Formula & Space group & Theory & Formation energy per atom [eV per atom] \\
\hline
NbPRu & Pnma & r2SCAN & -0.93 \\